DFT results

We ran HSE06 on r2SCAN geometries on a Zn atom (bonded to 3 O; to 4 O without the defect; 2.94 Å from the defect) at interstitial H (charge +1; as a hydroxyl; nearest metals Ga at 2.4 Å, In at 2.7 Å, Zn at 2.9 Å, In at 2.9 Å and Zn at 3.2 Å) in amorphous InGaZnO4 of low density (4.75 g/cm³) (remark: such values missed their lab check; a learned potential made the glass) and found that its electric quadrupole interaction constant C_Q(⁶⁷Zn) is 49.1 MHz.